Computed values

formula & symmetry & system & method & remark & result \\
\hline
polar o-Hf0.5Zr0.5O2 with 6.25% of the cations replaced by Sc and 1.56% of the O sites left vacant as compensation & - & (001) film at -1% biaxial strain, one quasi-random Hf15Zr15Sc2O63 cell & r2SCAN+rVV10 & - & effective coordination number of Sc 6.3; mean bond length of Sc 2.128 Å; effective coordination number of Hf 6.7; mean bond length of Hf 2.121 Å; effective coordination number of Zr 6.7; mean bond length of Zr 2.134 Å \\
the reaction SiCl3CH3* → SiCl2CH3* + Cl* on Si-terminated PtSi(011) (axes b < a < c) & - & - & harmonic transition-state theory on rev-vdW-DF2 & this method missed its lab check on barriers & log10 of the forward rate constant in s⁻¹ (200 °C) 5.2; log10 of the forward rate constant in s⁻¹ (300 °C) 6.4; log10 of the forward rate constant in s⁻¹ (400 °C) 7.3; log10 of the backward rate constant in s⁻¹ (300 °C, per site at unit coverages) -5.4; log10 of the reaction probability per collision from the gas (300 °C) -6.5 \\
clean amorphous InGaZnO4 with adsorbed SF6 & - & coverage 0.86 per nm², intact & r2SCAN+rVV10 & not checked against measurements; one small patch, and a learned potential made the glass & adsorption energy (negative if bound) -0.49 eV \\
a-SiO2 slab with 4.1 surface OH per nm² & - & RuO4 adsorbed on a full inhibitor layer of CF3COOH (bound by CF3COOH + OH* → C2O2F3* + H2O; 3.4 per nm²), less one molecule per cell,, 1.45 nm² cell, gas at 10 Pa & transition-state theory on rev-vdW-DF2//r2SCAN+rVV10 & not checked against measurements; one patch of a glass that a learned potential made; the slab has a lower form; with estimated vibrations & log10 of the equilibrium fractional coverage by the intact molecule, ignoring reactions (250 °C) -8.6 \\
a Si dangling bond (backed by three Si) near the interface of HfO2 on Si(001) & - & 0.6 Å into the Si from interface 1, the upper (001) face of Si against HfO2, total charge 0, reaction: Si-H → bare Si + H in a nearby bond & r²SCAN & one path at one site in one model; the products have a lower arrangement; the same calculation in HSE06 missed its lab check & reverse barrier 0.54 eV; reaction energy (final less initial state) 1.75 eV \\
the gas-phase reaction MoO(OH)4 → MoO(OH)3 + OH & - & - & a collision-limit estimate on r2SCAN-D4//PBE0-D3(BJ) & not checked against measurements & log10 of an upper bound on the high-pressure rate constant in s⁻¹ (200 °C) -16.7; log10 of an upper bound on the high-pressure rate constant in s⁻¹ (300 °C) -10.6; log10 of an upper bound on the high-pressure rate constant in s⁻¹ (400 °C) -6.2 \\
pristine Mo(110) & - & F atom (bonded to C; one of 3 alike) of intact adsorbed hexafluorobutadiene, coverage 0.89 per nm² & r2SCAN ΔSCF on r2SCAN+rVV10 geometries & its lab check passed, but had no case like this; at best metastable, as a reacted form is lower & core-level F 1s binding energy (from the Fermi level, calibrated to one measured line) 686.01 eV \\
amorphous In-Ga-Zn-O (In:Ga:Zn = 3:1:1) & - & O atom (neighbours In at 2.01 Å (which has 5 O), In at 2.06 Å (5 O), In at 2.08 Å (6 O); 2.86 Å from the defect) at an O vacancy holding one H (charge +1; as H on metal; the missing O was bonded to 3 In; nearest metals In at 2.0 Å, In at 2.1 Å, In at 2.2 Å, In at 3.2 Å and Ga at 3.6 Å) & r²SCAN & such values missed their lab check; a learned potential made the glass & quadrupole coupling C_Q of ¹⁷O 4.47 MHz; field-gradient asymmetry η 0.70 \\
monoclinic HfO2 & P21/c & interstitial H next to interstitial O, charge -1, C1 symmetry, local vibrational mode: the 3rd highest of 3, a bend or wag of H across its bond to O & r²SCAN & may lie within the host's longitudinal optical band & share of the mode's kinetic energy (on the defect's H) 0.80; share of the mode's kinetic energy (on the defect's O) 0.11 \\
reaction of HF with Ge(OH)3(OGeH3) in water to give GeH3(OH) and GeF(OH)3 & - & undissociated molecules at 1 mol/L in pure water, no explicit solvent & ωB97M-V/SMD//B3LYP-D4 & checked against only a few measurements; the continuum hydrates HF too weakly & Gibbs energy of reaction at 25 °C -23.3 kJ/mol; electronic energy of reaction -16.6 kJ/mol \\
second intermediate in the aqueous cleavage of the Ge-O bond of GeH3-OH by HF & - & 3 further explicit waters, etchant at 1 mol/L, associative path; at this point: adduct & ωB97M-V/SMD//B3LYP-D4 & - & Ge-O Wiberg bond order (bond to the leaving group) 0.24; intrinsic atomic orbital charge on the central Ge 0.84 e; intrinsic atomic orbital charge on the leaving O -0.74 e; Ge-F Wiberg bond order (new bond) 0.45 \\
m-phase ZrO2 (P21/c) with a titanium content of 6.25% of all cations & - & clamped to the polar phase's (001) plane at +3% biaxial strain, in its own lowest orientation, one quasi-random Zr30Ti2O64 cell & GGA-PBEsol & not checked against measurements & mean static permittivity (at fixed strain) 22.1; static permittivity normal to the film (at fixed strain, with its long axis in the film's plane and its twofold axis in the film's plane) 25.0; mean optical permittivity 5.39; lowest principal static permittivity (at fixed strain) 18.2; middle principal static permittivity (at fixed strain) 23.0; highest principal static permittivity (at fixed strain) 25.2 \\